Computed values

rev-vdW-DF2 gives the reaction IrCp(CO)2* → Ir(CO)2* + (Cp)* on Ir(211) (remark: the barrier may be too low, as DFT didn't follow the whole path; it probably has a faster way to split; an earlier saddle may be higher) a Ir-C distance in the transition state (breaking bond) of 3.38 Å, a magnitude of the transition state's imaginary frequency (rigid slab) of 63 cm-1 and a net Bader charge on the adsorbate in the transition state of -0.37 e.

r²SCAN on HSE06 geometries predicts that substitutional Cu on the Zn site in OZn (charge 0, spin 1/2, about Cs symmetry, nucleus: O with 3 Zn at 1.96 to 1.98 Å and 1 Cu at 1.99 Å, 1.99 Å from the atom with the most spin, mean of 2 alike) (remark: its structure isn't quite that of the measured centre; in a test radical the isotropic part was over 25% off the all-electron value) has an isotropic ¹⁷O hyperfine coupling a of -10.0 MHz and an axial ¹⁷O hyperfine coupling b (A∥ = a + 2b) of -7.45 MHz.

transition-state theory with Eckart tunneling on PBE0-D3(BJ)//ωB97X-D3(BJ) gives the gas-phase abstraction reaction of HfF₄ with SiH₃ to give HfF₃ and SiH₃F (remark: not checked against measurements; strong spin-orbit coupling is left out) a log10 of the rate constant in cm³ molecule⁻¹ s⁻¹ (100 °C, high-pressure limit) of -17.9, a log10 of the rate constant in cm³ molecule⁻¹ s⁻¹ (200 °C, high-pressure limit) of -16.8, a log10 of the rate constant in cm³ molecule⁻¹ s⁻¹ (300 °C, high-pressure limit) of -16.1 and a log10 of the rate constant in cm³ molecule⁻¹ s⁻¹ (400 °C, high-pressure limit) of -15.5.

ωB97X-D3(BJ) gives a reaction intermediate of TaF₅ + TiCl₄ → TaClF₄ + TiCl₃F (ligand exchange, gas phase) (singlet, with both the old and the new bonds) an entropy at 298 K and 1 bar relative to the separated reactants of -167.5 J/(mol K), a F-Ti distance (additional bond between the two reactants) of 2.13 Å, a F-Ti Mayer bond order (additional bond between the two reactants) of 0.32 and a total Hirshfeld charge on the first reactant's atoms of 0.01 e.